crystal, space group, case, functional, remark, result
interstitial O in amorphous In-Zn oxide (In:Zn = 1:1), -, "at a site where it rests at charge 0 as a peroxide ion, with O bonded to Zn at 1.99 Å, In at 2.13 Å, Zn at 2.46 Å, and O bonded to Zn at 1.94 Å, In at 2.42 Å, Fermi level at the conduction band minimum, against ½O2", HSE06 hybrid DFT, "a learned potential made the glass; not checked against measurements, and a related check on crystals missed; one site in one model", formation energy in charge state 0 0.93 eV
amorphous In-Ga-Zn oxide (In:Ga:Zn = 2:1:3), -, defect-free, HSE06 ΔSCF on r²SCAN geometries, such values missed their lab check; a learned potential made the glass, "Δ⟨BE(O 1s) − BE(Ga 2p)⟩ vs. crystalline β-Ga₂O₃, average over 7 quenched samples -0.37 eV; relative chemical shift of the mean O 1s binding energy with respect to Ga 2p, vs. crystalline β-Ga₂O₃, lowest of 7 quenched samples -0.56 eV; change in the mean O 1s − Ga 2p binding-energy difference relative to crystalline β-Ga₂O₃, highest of 7 quenched samples -0.24 eV; run-to-run scatter (1σ, 7 melt-quench runs) of the change in average ΔE_B(O 1s − Ga 2p) 0.13 eV; shift of the mean BE(O 1s) − BE(In 3d) versus crystalline In₂O₃, averaged over 7 quenched samples 0.02 eV; lowest shift among 7 quenched samples in the mean O 1s minus In 3d binding-energy difference, referenced to crystalline In₂O₃ -0.10 eV"
tantalum nitride, #189, "vacancy-mediated Re diffusion, on Ta's site, paired with a vacancy of Ta", r2SCAN meta-GGA, -, "Q_B(Re, TS) from Bader charge analysis 0.21 e; μ(Re) at the transition state 0 μB; transition-state relaxation volume -1.7 Å3; minimum Re-N distance at the transition state 1.98 Å; minimum Re-Ta distance at the transition state 2.54 Å"
reaction Cu(Me-amd)* → Cu* + Me-amd* on Al/Cu-terminated η2-CuAl(001) (axes b < c < a), -, "Me-amd: N,N'-dimethylacetamidinate", RPBE//rev-vdW-DF2, this method puts whole depositions too far uphill, "surface reaction energy ΔE, each adsorbate in its own cell -0.51 eV"
MoS2, -, "recoiling Mo atom, 2H polytype, bonded to 6 S, 150-atom cell at 0 K, at r2SCAN+rVV10's lattice, kicked about 3° off [-1010], 38° from pointing at a bonded neighbour, on a line that passes 1.5 Å from the S atom 1.9 Å ahead, one trajectory after a recoil of 42.8 eV", r²SCAN molecular dynamics, -, potential energy relative to the perfect crystal at 765.1 fs 21.85 eV; potential energy relative to the perfect crystal at 1147.15 fs 16.44 eV
surface-fluorinated monoclinic ZrO₂(1̄11) (F coverage: 18.0 atoms/nm²), -, "reaction Zr* + 4 F* + NH3(g) → Zr vacancy + ZrF3(NH2)(g) + HF(g) at a top Zr atom (originally bonded to 6 F; already out on the surface, 6.4 Å from its lattice site), in a rebuilt form of the surface, 1.33 nm² cell", r²SCAN+rVV10, "this method missed its lab check on which materials etch; the surface has many rebuilt forms, and lower ones may exist; the surface is metastable, as it has a lower form", net reaction energy per atom removed 3.79 eV
monoclinic gallium oxide, -, "Sn–Li complex (Sn_Ga–Li_Ga), charge -1, on the Ga site with 6 O at 1.94 to 2.07 Å, atom: Sn with 6 O at 1.97 to 2.15 Å, part of the defect", PBEsol ΔSCF on r²SCAN geometries, "such values missed their lab check, which had only other elements", Sn 3d core-level binding energy shift relative to substitutional Sn on the Ga site in charge state +1 -0.90 eV
titanium disilicide, #63, "vacancy-mediated Ag diffusion, on Si's site, paired with a vacancy of Si, axes a < c < b", RPBE on r²SCAN geometries, not checked against measurements, solute–vacancy binding energy (positive = attractive) -0.16 eV